Computed values

DFT-PBEsol predicts that atomic selenium adsorbed on the (111) surface of cubic copper (space group Fm-3m) (unreconstructed, with the A step (close-packed, with a square microfacet), on the vicinal (557) surface with terraces 12.4 Å wide, one Se per 7.6 Å of step, with Se at the step, bonded to 1 Cu of the step's foot, 2 Cu of the terrace and 1 Cu of the step's edge) has a height relative to the unrelaxed step edge of -0.16 Å, a Δx from the unrelaxed step edge (+x towards the lower terrace) of 2.60 Å and a minimum Se-Cu distance of 2.34 Å.